DFT results

Rb₃KCa₂Pb₂ (Pm, No. 6) (+0.5% biaxial strain in the (100) plane) was studied in r2SCAN meta-GGA, where its calculated band gap equals 0.00 eV.
Within N12-SX, C₁₄H₂₄N₂NiO₁₅P₄ (C2/c, No. 15) (-1% biaxial strain in the (001) plane) is found to have a calculated band gap of 4.07 eV.
Bi₂LaAlO₆ (P4/mmm, No. 123) was studied in HSE06 hybrid DFT (remark: doubtful), where its calculated band gap equals 0.47 eV.
Within rev-vdW-DF2, InSeCl (P3m1, No. 156) is found to have a calculated band gap of 1.47 eV.
Ti2SnPtS8 (P3m1) (-1.6% biaxial strain in the (0001) plane) was studied in HSE06 hybrid DFT, where its calculated band gap equals 0.89 eV.
Within B3LYP, VOF₂ (Imm2, No. 44) (spins parallel) is found to have a calculated band gap of 3.63 eV.
CdZn₂O₃ (I4̄m2, No. 119) (on the lattice of MgZn2O3) was studied in GW (G0W0@PBE), where its calculated band gap equals 1.03 eV.
BeZnGe₂N₄ (I4̄2m, No. 121) was studied in DD-r2SCANH, where its calculated band gap equals 4.09 eV.
Within HSE06 hybrid DFT, Pb₃MgSe₄ (R3̄m, No. 166) is found to have a calculated band gap of 0.76 eV.
CoNiPd₄ (Amm2, No. 38) was studied in r2SCAN meta-GGA, where its calculated band gap equals 0.00 eV.
Y₂S₂Te (Immm, No. 71) was studied in DFT-LDA, where its calculated band gap equals 1.56 eV.
RbAsS₃ (Immm, No. 71) was studied in r2SCAN meta-GGA, where its calculated band gap equals 1.58 eV.